scalar-relativistic r2SCAN run on isolated neutral Zn–Ru diatomic system, unrestricted formalism, lowest electronic state obtained finished: expectation value of the S² operator with the atoms 0.7 Å apart = 0.00, expectation value of the S² operator with the atoms 0.8 Å apart = 0.00, expectation value of the S² operator with the atoms 0.9 Å apart = 0.00, expectation value of the S² operator with the atoms 1 Å apart = 0.00, expectation value of the S² operator with the atoms 1.1 Å apart = 0.00, expectation value of the S² operator with the atoms 1.2 Å apart = 0.00
scalar-relativistic r2SCAN run on isolated neutral He–Al diatomic system, unrestricted formalism, lowest electronic state obtained finished: expectation value of the S² operator with the atoms 0.05 Å apart = 3.75, expectation value of the S² operator with the atoms 0.07 Å apart = 3.75, expectation value of the S² operator with the atoms 0.1 Å apart = 3.75, expectation value of the S² operator with the atoms 0.125 Å apart = 3.75, expectation value of the S² operator with the atoms 0.15 Å apart = 3.75, expectation value of the S² operator with the atoms 0.2 Å apart = 3.75
scalar-relativistic r2SCAN run on isolated neutral S–Re diatomic system, unrestricted formalism, lowest electronic state obtained finished: expectation value of the S² operator with the atoms 2 Å apart = 8.77
scalar-relativistic r2SCAN run on an isolated pair of neutral Se and Xe atoms, lowest electronic state found, spin-unrestricted finished: expectation value of the S² operator with the atoms 3.5 Å apart = 2.01
scalar-relativistic r2SCAN run on an isolated pair of neutral O and S atoms, lowest electronic state found, spin-unrestricted finished: expectation value of the S² operator with the atoms 0.8 Å apart = 2.01, expectation value of the S² operator with the atoms 0.9 Å apart = 2.00, expectation value of the S² operator with the atoms 1 Å apart = 2.01, expectation value of the S² operator with the atoms 1.1 Å apart = 2.01, expectation value of the S² operator with the atoms 1.2 Å apart = 2.01, expectation value of the S² operator with the atoms 1.3 Å apart = 2.01
scalar-relativistic r2SCAN run on isolated neutral Cr–Ba diatomic system, unrestricted formalism, lowest electronic state obtained finished: expectation value of the S² operator with the atoms 2.2 Å apart = 6.54, expectation value of the S² operator with the atoms 2.4 Å apart = 6.79, expectation value of the S² operator with the atoms 2.6 Å apart = 6.98, expectation value of the S² operator with the atoms 2.8 Å apart = 12.04
scalar-relativistic r2SCAN run on an isolated pair of neutral Ga and Tc atoms, lowest electronic state found, spin-unrestricted finished: expectation value of the S² operator with the atoms 2.2 Å apart = 6.25
scalar-relativistic r2SCAN run on isolated neutral Al–P diatomic system, unrestricted formalism, lowest electronic state obtained finished: expectation value of the S² operator with the atoms 0.9 Å apart = 0.00, expectation value of the S² operator with the atoms 1 Å apart = 0.00, expectation value of the S² operator with the atoms 1.1 Å apart = 0.00, expectation value of the S² operator with the atoms 1.2 Å apart = 0.00, expectation value of the S² operator with the atoms 1.3 Å apart = 0.00, expectation value of the S² operator with the atoms 1.4 Å apart = 0.00
scalar-relativistic r2SCAN run on isolated neutral O–Ni diatomic system, unrestricted formalism, lowest electronic state obtained finished: expectation value of the S² operator with the atoms 0.9 Å apart = 2.00, expectation value of the S² operator with the atoms 1 Å apart = 2.00, expectation value of the S² operator with the atoms 1.1 Å apart = 2.00, expectation value of the S² operator with the atoms 1.2 Å apart = 2.01, expectation value of the S² operator with the atoms 1.3 Å apart = 2.01, expectation value of the S² operator with the atoms 1.4 Å apart = 2.01
scalar-relativistic r2SCAN run on isolated neutral Co–Ta diatomic system, unrestricted formalism, lowest electronic state obtained finished: expectation value of the S² operator with the atoms 0.3 Å apart = 6.01, expectation value of the S² operator with the atoms 0.35 Å apart = 6.01, expectation value of the S² operator with the atoms 0.4 Å apart = 6.10, expectation value of the S² operator with the atoms 0.45 Å apart = 6.03, expectation value of the S² operator with the atoms 0.5 Å apart = 6.01, expectation value of the S² operator with the atoms 0.6 Å apart = 6.00
scalar-relativistic r2SCAN run on isolated neutral Ge–Se diatomic system, unrestricted formalism, lowest electronic state obtained finished: expectation value of the S² operator with the atoms 1.2 Å apart = 0.00, expectation value of the S² operator with the atoms 1.3 Å apart = 0.00, expectation value of the S² operator with the atoms 1.4 Å apart = 0.00, expectation value of the S² operator with the atoms 1.5 Å apart = 0.00, expectation value of the S² operator with the atoms 1.6 Å apart = 0.00, expectation value of the S² operator with the atoms 1.8 Å apart = 0.00
scalar-relativistic r2SCAN run on an isolated pair of neutral Al and Sr atoms, lowest electronic state found, spin-unrestricted finished: expectation value of the S² operator with the atoms 0.2 Å apart = 0.75, expectation value of the S² operator with the atoms 0.25 Å apart = 0.75, expectation value of the S² operator with the atoms 0.3 Å apart = 3.76, expectation value of the S² operator with the atoms 0.35 Å apart = 3.76, expectation value of the S² operator with the atoms 0.4 Å apart = 0.75, expectation value of the S² operator with the atoms 0.45 Å apart = 0.75